Computed values

chalcopyrite AgInS2 (I-42d), (110) surface, 6.2 Å film; HSE06@PBE; electron affinity 4.05 eV
Al₂MgN₂ (No. 166), (11-20) slab, 6.1 Å slab; GGA-PBE; surface energy 1.69 J/m2
wurtzite Si₀.₅Ge₀.₅; GGA-PBE; volume 21.9 Å³/atom
W3Mo2 (C2/m), (110) surface, 12.6 Å film; PBE+rVV10L (remark: doubtful: it includes the strain energy of another functional's geometry); surface energy 3.69 J/m2